First-principles data

| formula | symmetry | system | functional | remark | result |
|---|---|---|---|---|---|
| CH$_3$ adsorbed on N/Ti-terminated TiN(100) | - | cell cross-section 1.07 nm^2 | rev-vdW-DF2 | - | Φ at 9.3 adsorbates per nm² 5.34 eV; average Bader charge per adsorbate at a coverage of 9.3 nm⁻² -0.41 e; Φ at 10.2 adsorbates per nm² 5.32 eV; average Bader charge per adsorbate at a coverage of 10.2 nm⁻² -0.41 e |
| Si-terminated TaSi$_2$(10-12) with an adlayer of (CH$_3$)$_3$CN | - | cell cross-section 1.53 nm^2 | rev-vdW-DF2 | - | Φ at 0.7 adsorbates per nm² 4.51 eV; average Bader charge per adsorbate at a coverage of 0.7 nm⁻² -1.30 e; Φ at 1.3 adsorbates per nm² 4.10 eV; average Bader charge per adsorbate at a coverage of 1.3 nm⁻² -1.31 e; Φ at 2.0 adsorbates per nm² 3.89 eV; average Bader charge per adsorbate at a coverage of 2.0 nm⁻² -1.34 e |
| Al$_3$Sc | Pm-3m, #221 | free-standing 0.78 nm diameter [111] nanowire, Al$_{15}$Sc$_5$ per period, 20 atoms in total | PBEsol on rescaled r²SCAN geometries | this method missed its lab check on elements' work functions; run without spin, though it may be magnetic | work function 3.82 eV |
| Cu | Fm-3m, #225 | free-standing 2.32 nm thick (100) film, 13-layer slab | r²SCAN | this method missed its lab check on elements' work functions | work function 4.53 eV |
| Si-terminated (021) surface of C49-TiSi$_2$ (indexed with a < c < b) with a layer of adsorbed O atoms | - | cell cross-section 1.36 nm^2 | rev-vdW-DF2 | lies above a mixture of thinner and denser layers in rev-vdW-DF2 | Φ at 5.9 adsorbates per nm² 5.39 eV; average Bader charge per adsorbate at a coverage of 5.9 nm⁻² -1.45 e; Φ at 7.4 adsorbates per nm² 5.36 eV; average Bader charge per adsorbate at a coverage of 7.4 nm⁻² -1.48 e |
| initially unpassivated ruthenium (0001) surface with hydrogen adsorbed to an areal density of 4.0 atoms/nm² | - | 0.76 nm^2 surface supercell | RPBE//r²SCAN+rVV10 | r2SCAN+rVV10 missed its lab check on level shifts | work function Φ 4.84 eV; change in surface work function compared with the surface before modification 0.04 eV |
| pseudomorphic osmium on magnesium (0001) | - | 2 ML coverage | r²SCAN+rVV10 | - | work function Φ 4.77 eV; closest film–substrate contact to Mg, first film layer 2.79 Å; abs(m$_s$) per atom in the topmost layer, Hirshfeld partitioning 0.37 μ_B; d-band centre of the outermost atomic layer, referenced to the Fermi energy -1.51 eV |
| initially unpassivated silver (100) surface with bromine adsorbed to an areal density of 6.0 atoms/nm² | - | 1.33 nm^2 surface supercell | RPBE//r²SCAN+rVV10 | r2SCAN+rVV10 missed its lab check on level shifts | work function Φ 5.36 eV; change in surface work function compared with the surface before modification 1.31 eV |
| Mo | Im-3m | free-standing 0.91 nm thick (111) film, 10 atomic layers | r²SCAN | this method missed its lab check on elements' work functions | work function 3.92 eV |
| Al | Fm-3m, #225 | free-standing 1.58 nm diameter [111] nanowire, 85 atoms per unit cell | RPBE on rescaled r²SCAN geometries | this method missed its lab check on elements' work functions | work function 3.94 eV |
| Si-terminated NiSi$_2$(111) with an adlayer of CH | - | cell cross-section 1.15 nm^2 | rev-vdW-DF2 | - | Φ at 0.9 adsorbates per nm² 4.74 eV; average Bader charge per adsorbate at a coverage of 0.9 nm⁻² -1.45 e |
| initially bare NiAl(110), after adsorbing 1.1 O per nm² | - | 0.92 nm² cell | r²SCAN+rVV10 | this method missed its lab check on level shifts | work function Φ 4.93 eV; change in surface work function compared with the surface before modification 0.05 eV |
| CHC/MoSi$_2$(110) adlayer (tetragonal, Mo/Si-terminated substrate) | - | cell cross-section 1.25 nm^2 | rev-vdW-DF2 | - | Φ at 0.8 adsorbates per nm² 4.44 eV; average Bader charge per adsorbate at a coverage of 0.8 nm⁻² -1.71 e; Φ at 3.2 adsorbates per nm² 4.24 eV; average Bader charge per adsorbate at a coverage of 3.2 nm⁻² -1.58 e |
| CoSi$_2$ | Fm-3m, #225 | free-standing 1.77 nm thick (100) film, atomic layers: 13, termination: Si on both faces | r²SCAN | this method missed its lab check on elements' work functions | work function 4.81 eV |
| one Hf atom on free-standing graphene with a four-atom hole (one C and its three neighbours) whose 6 rim atoms each carry one H | - | where it lands, in a periodic sheet of 74 atoms | r²SCAN+rVV10 | - | work function Φ from the vacuum level on the atom's side 3.90 eV |
| surface-bound NO on the (111) facet of platinum | - | cell cross-section 1.29 nm^2 | rev-vdW-DF2 | - | Φ at 0.8 adsorbates per nm² 6.00 eV; average Bader charge per adsorbate at a coverage of 0.8 nm⁻² -0.38 e; Φ at 2.3 adsorbates per nm² 6.11 eV; average Bader charge per adsorbate at a coverage of 2.3 nm⁻² -0.37 e; Φ at 4.7 adsorbates per nm² 6.16 eV; average Bader charge per adsorbate at a coverage of 4.7 nm⁻² -0.35 e |
| adlayer of TiCp on Al-terminated Al3Ti(110) | - | cell cross-section 1.4 nm^2 | rev-vdW-DF2 | the program warned about an electronic state | Φ at 1.4 adsorbates per nm² 3.95 eV; average Bader charge per adsorbate at a coverage of 1.4 nm⁻² 0.41 e; Φ at 4.3 adsorbates per nm² 3.51 eV |
| Si-terminated Mo$_3$Si(110) with an adlayer of N(CH$_3$)$_2$ | - | cell cross-section 1.35 nm^2 | rev-vdW-DF2 | - | Φ at 0.7 adsorbates per nm² 4.25 eV; average Bader charge per adsorbate at a coverage of 0.7 nm⁻² -0.68 e; Φ at 1.5 adsorbates per nm² 3.91 eV; average Bader charge per adsorbate at a coverage of 1.5 nm⁻² -0.70 e; Φ at 2.2 adsorbates per nm² 3.63 eV; average Bader charge per adsorbate at a coverage of 2.2 nm⁻² -0.71 e |
| one Na atom on free-standing graphene with a divacancy | - | where it lands, in a periodic sheet of 70 atoms | r²SCAN+rVV10 | - | work function Φ from the vacuum level on the atom's side 3.68 eV |
| an adlayer of atomic Br on Hf/N-terminated HfN(100) | - | 1.03 nm² cell | rev-vdW-DF2 | the program warned about an electronic state | Φ at 1.0 adsorbates per nm² 3.67 eV; average Bader charge per adsorbate at a coverage of 1.0 nm⁻² -0.70 e; Φ at 1.9 adsorbates per nm² 4.41 eV; average Bader charge per adsorbate at a coverage of 1.9 nm⁻² -0.68 e; Φ at 3.9 adsorbates per nm² 5.17 eV; average Bader charge per adsorbate at a coverage of 3.9 nm⁻² -0.60 e |
| an adlayer of CN on Ni/Si-terminated NiSi(010) (axes b < a < c) | - | 1.16 nm² cell | rev-vdW-DF2 | - | Φ at 0.9 adsorbates per nm² 5.10 eV; average Bader charge per adsorbate at a coverage of 0.9 nm⁻² -0.95 e; Φ at 5.2 adsorbates per nm² 5.47 eV; average Bader charge per adsorbate at a coverage of 5.2 nm⁻² -0.92 e; Φ at 6.9 adsorbates per nm² 5.54 eV; average Bader charge per adsorbate at a coverage of 6.9 nm⁻² -0.89 e |
| an adlayer of Al(CH3) on Al-terminated θ-CuAl2(001) | - | 1.46 nm² cell | rev-vdW-DF2 | at best metastable in rev-vdW-DF2 | Φ at 10.9 adsorbates per nm² 4.47 eV; average Bader charge per adsorbate at a coverage of 10.9 nm⁻² 0.10 e |
| CN adsorbed on Al/Rh-terminated RhAl(110) | - | cell cross-section 1.01 nm^2 | rev-vdW-DF2 | may be far too high, as forms that rebuild the surface were set aside | Φ at 11.9 adsorbates per nm² 8.29 eV; average Bader charge per adsorbate at a coverage of 11.9 nm⁻² -0.70 e; Φ at 13.8 adsorbates per nm² 8.82 eV; average Bader charge per adsorbate at a coverage of 13.8 nm⁻² -0.58 e |
| adlayer of Cp on Sc/Si-terminated ScSi(010) (axes c < a < b) | - | cell cross-section 1.6 nm^2 | rev-vdW-DF2 | - | Φ at 0.6 adsorbates per nm² 3.17 eV; average Bader charge per adsorbate at a coverage of 0.6 nm⁻² -0.72 e; Φ at 1.9 adsorbates per nm² 3.54 eV; average Bader charge per adsorbate at a coverage of 1.9 nm⁻² -0.70 e; Φ at 2.5 adsorbates per nm² 3.69 eV; average Bader charge per adsorbate at a coverage of 2.5 nm⁻² -0.69 e |